DFT results

compound; space group; case; method; remark; result
SbNO; Cc, no. 9; -; DFT (r2SCAN); -; elastic Debye temperature θ_D 196.3 K
InGeS₃; C2/m, no. 12; -; HISS; doubtful; harmonic mean of the directional hole effective masses 0.833 m₀
ScZr2Co; -; (100) film, about 9 Å thick (on the ordered crystal's own axes), with Ir for the outermost Co; hybrid DFT (HSE06); -; total magnetic moment per atom 0.03 Bohr magnetons per atom
Si₂CN₄; Aea2, no. 41; Rh_Si center, dopant: Rh, 12.5%; B3PW91; doubtful; calculated largest gap near E_F 1.685 eV